4H-Ge ((0001) in-plane biaxial strain of +3%) was studied in Tersoff (force field), where its ΔE vs. the undeformed cell equals 21.96 meV/atom and its average in-plane stress (σxx + σyy)/2 (tensile > 0) equals 4.911 GPa. RhCo6Ni5 (P3m1, trigonal) (+1.6% strain along [0001], no Poisson relaxation) was studied in MACE-MPA-0 (machine-learned potential), where its ΔE vs. the undeformed cell equals 3.217 meV/atom and its uniaxial stress (tension positive) equals 5.571 GPa. A freestanding sheet of WS2 (uniaxial strain εyy = +2%, y in-plane and ⊥ shortest lattice vector) was studied in DFT-r2SCAN, where its ΔE vs. the undeformed cell equals 4.995 meV/atom and its in-plane uniaxial stress (+ tensile, − compressive) equals 2.794 N/m. Within SevenNet-l3i5 (machine-learned potential), Ta3Nb4VN8 (Cm) (+1.2% biaxial strain in the (001) plane) is found to have a ΔE vs. the undeformed cell of 5.816 meV/atom and an average in-plane stress (σxx + σyy)/2 (tensile > 0) of 7.036 GPa. Within DFT (LDA), Pb7SSe3Te3 (Cm, monoclinic) (+3% shear deformation between [100] and [010]) (remark: doubtful: the cells may differ in a second way, such as a distortion that only some of them made, so their differences needn't come from the stated change) is found to have a ΔE vs. the undeformed cell of -0.470 meV/atom and a τ of 0.426 GPa. Within EAM (force field), TaW (P2/m, monoclinic) (+0.5% uniaxial strain parallel to [100]) is found to have a ΔE vs. the undeformed cell of 0.402 meV/atom and a uniaxial stress (tension positive) of 1.532 GPa. CdZnO2 (P3m1) (+3% biaxial strain in the (0001) plane) was studied in DFT-r2SCAN, where its ΔE vs. the undeformed cell equals 10.09 meV/atom and its average in-plane stress (σxx + σyy)/2 (tensile > 0) equals 3.658 GPa. A freestanding sheet of BSb (ε_biax = +1% in plane) was studied in DFT (LDA), where its ΔE vs. the undeformed cell equals 4.723 meV/atom and its average in-plane stress σ2D (+ tensile, − compressive) equals 1.318 N/m.